Computed values

GGA-PBEsol gives Cu2PSe4 [I-42m] a density of states N(E) averaged over approximately E_F ± 0.4 eV of 0.599 states/eV per atom. GGA-PBEsol predicts that NaP3O8 [#12] has a mean atomic volume of 11.3 A^3/atom.